Simulation summary

PBEsol on HSE06 geometries predicts that La on Zr's site next to N on O's site in monoclinic ZrO2 in P21/c (charge +3, spin 1/2, on the O site with 3 Zr at a mean 2.09 Å, about C1 symmetry, nucleus: Zr with 7 O at 2.04 to 2.44 Å, 3.41 Å from the atom with the most spin) has a ⁹¹Zr nuclear quadrupole coupling constant (NQCC) of -41.8 MHz and a local spin population from Voronoi analysis of 0.011 electrons.